DFT results

r²SCAN run on Au6PtBa12 in R-3, No. 148 finished: DOS at E_F with SOC = 0.82 per eV per atom
r²SCAN run on SnHfLiS4 in Imma, No. 74 finished: DOS at E_F with SOC = 0.25 per eV per atom
r²SCAN run on ScHfAg6 in Pmm2 finished: DOS at E_F with SOC = 0.45 per eV per atom
r2SCAN+rVV10 run on PdYBaTe3 in Cmcm, No. 63 finished: DOS at E_F with SOC = 0.54 per eV per atom
r²SCAN run on BiCo13La6 in I4/mcm, No. 140 finished: DOS at E_F with SOC = 0.72 per eV per atom
r²SCAN run on Sn4Au2Ir in C2/m, No. 12 finished: DOS at E_F with SOC = 0.37 per eV per atom
r²SCAN run on AgSbSeS in P4/mmm, No. 123 finished: DOS at E_F with SOC = 0.20 per eV per atom
r²SCAN run on In3Au8Sr3 in C2/m, No. 12 finished: DOS at E_F with SOC = 0.40 per eV per atom
r²SCAN run on MgAuZn2 in Cmcm finished: DOS at E_F with SOC = 0.30 per eV per atom
r2SCAN+U run on PaNiBa2O6 in Fm-3m, No. 225 finished: DOS at E_F with SOC = 0.18 per eV per atom
r²SCAN run on Hf2Ti3Sn in Fmmm finished: DOS at E_F with SOC = 0.61 per eV per atom
r²SCAN run on PtIr2Cr in P4/mmm, No. 123 finished: DOS at E_F with SOC = 0.77 per eV per atom, atomization energy per atom with SOC = 5.58 eV/atom